With DFT (PBEsol), we obtain for the (0001) LiFe6Ge4 surface (space group R-3m) (12.8-Å-thick slab) an average nearest-neighbor distance ⟨dNN⟩ of 2.433 Å, a film thickness t from the outermost nuclear positions of 11.52 Å and a minimum atomic pair distance r_min of 2.416 Å.